First-principles data

Task: estimate the SG4 result for Ca2Ni2O5 (space group P4/mmm) (+3.6% biaxial strain in the (110) plane, other dimensions held).
Answer: calculated band-gap energy 0.0 eV

Task: estimate the vdW-DF result for LiScHf2O6 (space group R3) (on the lattice of LiScPb2O6).
Answer: calculated band-gap energy 4.4 eV

Q: What does DFT-HSE06 give for HfWTi2Si4 (space group No. 25)?
A: The calculated band-gap energy is 0.0 eV.

Q: What does DFT-HSE06 give for Sn4Hg2S3Te3 (space group No. 6) (pressure: 2 GPa)?
A: The calculated band-gap energy is 0.8 eV.